β-Si3N4 (P63/m), Hf on Si's site, charge -1, spin 1/2, about Cs symmetry, nucleus: N with 2 Si at 1.65 to 1.68 Å and 1 Hf at 2.00 Å, 2.0 Å from the atom with the most spin, mean of 2 alike
functional: r²SCAN on HSE06 geometries
¹⁴N nuclear quadrupole coupling constant: 1.33 MHz
Voronoi spin population of the atom: 0.046 electrons